{"compound": "Rh", "space_group": "Fm-3m", "system": "adsorbed atomic F on the (111) surface, unreconstructed, with the B step (close-packed, with a triangular microfacet), on the vicinal (332) surface with terraces 12.3 Å wide, one F per 8.0 Å of step, with F in the terrace's middle, bonded to 2 Rh of the terrace", "method": "DFT (PBEsol)", "remark": "not checked against measurements; on a coarse k-mesh; may be a saddle", "energy above the most favorable binding site at the terrace center [eV]": 0.20}